Computed values

Within r2SCAN+U+rVV10, CuFe(CO3)2 (C2) is found to have a heat of formation of -1.3 eV/atom.

Within hybrid DFT (HSE06), AcMgAgSb2 (P3m1) is found to have a theoretical smallest direct gap of 1.65 eV.